DFT results

Task: estimate the GGA-PBEsol result for orthorhombic ScBa2TaO6 [Amm2, #38].
Answer: energy of formation -3.24 eV per atom

Task: estimate the GGA-PBEsol result for La2BiAs [R-3m].
Answer: energy of formation -1.28 eV per atom

Q: What does HSE give for TiZn2Sb [I-4m2] (remark: doubtful: it includes the strain energy of another functional's geometry)?
A: The energy of formation is -0.20 eV per atom.

Task: estimate the r²SCAN result for tetragonal MgAg2SiS4 [I-42m, #121].
Answer: energy of formation -0.78 eV per atom

Task: estimate the GGA-PBEsol result for MgCd2Hg2Te5 [I-4m2].
Answer: energy of formation -0.37 eV per atom

Q: What does r²SCAN give for LiPbSb [P4/nmm]?
A: The energy of formation is -0.39 eV per atom.

Task: estimate the SCAN+rVV10 result for YBiO4 [P2/c] (remark: doubtful: it includes the strain energy of another functional's geometry).
Answer: energy of formation -2.26 eV per atom

Task: estimate the MACE-MPA-0 (machine-learned potential) result for tetragonal MgZn3O4 [I4/mmm, #139].
Answer: energy of formation -1.79 eV per atom